DFT results

We ran PBEsol on Mg2SSe (Pmmn) and found that its computed direct gap Eg,dir is 1.980 eV.